Computed values

TaSi (P213) | PET-OMAD-S (machine-learned potential) (remark: without LO-TO splitting) | highest zone-center phonon: 416 cm-1